DFT results

With optPBE-vdW, we obtain for the (0001) facet of hexagonal Ba3 C3 N3 Rh1 [P6_3/m] (8.6 Å thick) a work function of 2.45 eV.
With TASK, we obtain for the (100) facet of orthorhombic Au4 Ga1 Hf1 [Cmmm] (9.8 Å thick) a work function of 4.52 eV.
With optB88-vdW, we obtain for the (11-20) facet of hexagonal Cu2 Pd1 Sn2 [P-6m2] (4.4 Å thick) a work function of 4.57 eV.
With DFT (r2SCAN), we obtain for the (11-20) facet of rhombohedral C3 Nb2 Zr2 [R-3m] (8.0 Å thick) a work function of 3.21 eV.